Calculated properties

SiH4 adsorption complex on clean Mo(110), adsorbed without dissociation, 0.89/nm² / vdW-DF2 (remark: partly dissociated, with a bond stretched by over 18%; at best metastable, as a reacted form is lower in r2SCAN+rVV10) / shortest bond length between an Si atom of the adsorbate and an Mo atom of the surface: 2.58 Å